First-principles data

With GGA-PBEsol, we obtain for Cu2CaGeTe4 (space group I-42m) (-1.6% biaxial strain in the (100) plane) (remark: without LO-TO splitting) a maximum zone-center phonon frequency (no LO-TO splitting) of 226 1/cm.
Calculations on Ta2SiP3 (space group P-4m2) with GGA-PBEsol yield a B_0 of 185 GPa.
Calculations on orthorhombic InS₃Sc (space group Cmc2₁) with r2SCAN+D3(BJ) yield an average volume per atom of 23 Å³ per atom.
Calculations on tetragonal AgGa₂Ti₃ (space group P4/mmm) with HSE yield a density of states within about 0.2 eV of the Fermi energy of 0.635 states/eV per atom.
With r²SCAN, we obtain for orthorhombic CuNbPtRu (space group Pmmm) a formation energy of -0.4 eV atom⁻¹.
Calculations on La2Zn3Al (space group Cm) (on the lattice of Y2Zn3Al) with r²SCAN yield a density of states within about 0.2 eV of the Fermi energy of 0.604 states/eV per atom, a free-carrier plasma energy averaged over all directions of 3.458 eV and a bulk resistivity × MFP, directional mean of 16.93 10⁻¹⁶ Ω m².
With r²SCAN, we obtain for orthorhombic AlGa₄In₂P₇ (space group Imm2) (+1% strain applied along the [100] axis) an average volume per atom of 22 Å³ per atom.
With r²SCAN, we obtain for orthorhombic Hf₂Mo (space group Cmcm) (-1% strain applied along the [010] axis) a cell parameter a of 3.395 angstrom, a unit-cell edge length b of 14.08 angstrom, a c of 4.940 angstrom, a theoretical density of 12.74 g/cm^3, an average nearest-neighbor distance of 2.716 angstrom and a minimum first-shell distance around Mo of 2.698 angstrom.